4H-SiC (P63mc), Cd on Si's site, 4H polytype, charge +1, spin 3/2, on the hexagonal site of Si, about C3v symmetry by r²SCAN on HSE06 geometries (remark: such values missed their lab check; not corrected for spin contamination; values under 150 MHz may be the supercell's) => zero-field splitting D (spin-spin part only) 93 MHz, size of the zero-field splitting E (spin-spin part only) 0.00 MHz
HfZrO4 (Pc), Sc on Hf's site, polar orthorhombic phase, Hf and Zr in alternate (001) planes, charge +1, spin 1, about C1 symmetry, nucleus: O with 1 Sc at 2.15 Å, 1 Hf at 2.25 Å and 1 Zr at 2.27 Å, with the most spin, mean of 2 alike by r²SCAN on HSE06 geometries (remark: a lower, rearranged state exists) => quadrupole coupling eQVzz/h of ¹⁷O -11.8 MHz, net spin on the atom (in its Voronoi cell) 0.716 electrons
amorphous In-Zn oxide (In:Zn = 5:1), Zn atom (bonded to 5 O; to 4 O without the defect; 2.69 Å from the defect) at an O vacancy with one H 2.8 Å away (charge -1; as H on metal; the missing O was bonded to 2 In and 1 Zn; the metals nearest to the vacant site are In at 1.8 Å, Zn at 1.9 Å, In at 2.5 Å, Zn at 2.7 Å and In at 3.6 Å) by r2SCAN (remark: not checked against measurements; a learned potential made the glass; it may ionize in a larger cell; metals trap two of the electrons, and in HSE06 such forms are almost never as stable as charge +1; without the cell's charged background, about 0.2 eV higher per unit of positive charge; with the core hole its sign may differ) => initial-state Zn 1s binding-energy shift (relative to its element's mean in the defect-free film) 0.02 eV, initial-state Zn 1s binding-energy shift (relative to the same atom without the defect) 0.13 eV
cubic RuTi (Pm-3m), Cr diffusion by exchange with a vacancy, on Ti's site, paired with a vacancy of Ti by r2SCAN (remark: this method missed its lab check; an upper bound) => activation energy of diffusion at a fixed vacancy concentration 2.60 eV
Mg at the coincidence interface of Cu(111) with Ta-terminated rock-salt TaN(111), one solute atom per 0.72 nm², matched at 13:9 surface cells, rotated by 13.9°, TaN strained by -2.3% and -2.3% by r2SCAN (remark: not checked against measurements; an idealized interface, with no sites tried inside the TaN; the partner has distorted; the conductor would break within itself first) => free-surface segregation energy from a substitutional site in bulk Cu (negative if bound) (solute on the Cu fracture surface) -0.60 eV
Si2H6* → 2 SiH3* over Ni–Si-terminated NiSi(111) bearing 1.7 CH2CHCH2 per nm², 1.16 nm² cell by harmonic transition-state theory on rev-vdW-DF2 (remark: this method missed its lab check on clean surfaces' barriers; an adsorbed state may be short-lived; it may split as it lands; the saddle has no imaginary mode on a rigid slab; the surface itself rearranges; an earlier saddle may be higher) => log10 of the forward rate constant in s⁻¹ (200 °C) 9.5, log10 of the forward rate constant in s⁻¹ (300 °C) 9.7, log10 of the forward rate constant in s⁻¹ (400 °C) 9.8
hafnon (hafnium silicate), F_O–Ti_Hf center, charge 0, spin 1/2, about Cs symmetry, nucleus: O with 1 Si at 1.63 Å, 1 Ti at 2.20 Å and 1 Hf at 2.21 Å, 2.2 Å from the atom with the most spin by HSE06 => isotropic ¹⁷O hyperfine coupling a 4.23 MHz, axial ¹⁷O hyperfine coupling b (A∥ = a + 2b) -0.85 MHz, quadrupole coupling eQVzz/h of ¹⁷O 3.25 MHz, field-gradient asymmetry η 0.84, net spin on the atom (in its Voronoi cell) 0.011 electrons, net s spin on the atom (in its PAW sphere) -0.001 electrons
gas-phase dissociative ionization e⁻ + Mg(SiMe3)2 → Mg(SiMe3)⁺ + SiMe3 + 2 e⁻ by r²SCAN-D4//ωB97X-D3(BJ) (remark: not checked against measurements) => thermochemical threshold energy at 0 K 7.92 eV